interstitial H near the interface of pseudomorphic Si on Si0.75Ge0.25(001), 4.1 Å into Si, measured from interface 1, 2 Si bonds (q = +1), 1 Si bonds (q = -1) / HSE06 (remark: one site in one model; a metastable level; this method missed its lab check; includes rebonding) / optical (vertical) defect level for charge -1 → 0, referenced to the valence band edge of Si$_{0.75}$Ge$_{0.25}$ 0.11 eV / E$_{relax}$ after vertical transition (-1 → 0) 0.37 eV / mass-weighted structural difference between the equilibrium geometries in charge states 0 and -1 5.1 amu^½ Å